Simulation summary

Compound & Case & Functional & Remark & Result \\
\hline
Au on Si's site near the interface of SiO2 on Si0.75Ge0.25(001) strained to Si & Si$_{0.75}$Ge$_{0.25}$ side of interface 1, d = 3.6 Å & TASK & one site in one model; one charge is only metastable & (+1/0) charge transition level above the VBM of Si$_{0.75}$Ge$_{0.25}$ -0.37 eV; (-1/-2) charge transition level above the VBM of Si$_{0.75}$Ge$_{0.25}$ 1.11 eV \\
In on Si's site with added H near the interface of pseudomorphic Si0.75Ge0.25 on Si(001) & at a depth of 3.4 Å in the Si from interface 1 & r²SCAN & one site in one model; a metastable level in HSE06; the passivant doesn't stay bonded at the defect; the same calculation in HSE06 missed its lab check & (-1/-2) charge transition level above the VBM of Si$_{0.75}$Ge$_{0.25}$ 0.34 eV \\
regular Hf atom (as a self-trapping site) near the interface of HfO2/SiO2 on Si0.75Ge0.25(001) strained to Si & 0.7 Å into the amorphous SiO2 from interface 2, the first interface of SiO2 with HfO2, at a site bonded to 5 O & r²SCAN & one site in one model; one charge is only metastable; the same calculation in HSE06 missed its lab check & (0/-1) charge transition level above the VBM of Si$_{0.75}$Ge$_{0.25}$ 1.12 eV \\